CaCu₂O₄ (space group I4₁/a), temperature: 300, carriers: holes, doping: 19; r2SCAN+U; AMSET hole mobility along the second-best axis at 300 K: 5 cm²/Vs; relative contribution of polar optical phonons to hole scattering in the pure crystal at 300 K: 84 %; 1/τ_POP (holes, pure crystal, 300 K): 53.9 per ps; AMSET-calculated mobility at 300 K for a hole concentration of 10¹⁹ cm⁻³: 2 cm²/Vs; p-type conductivity at p = 10¹⁹ cm⁻³ and 300 K (AMSET): 3 S/cm; maximum p-type power factor along the best axis at 300 K from AMSET: 9.1 μW/(cm K²)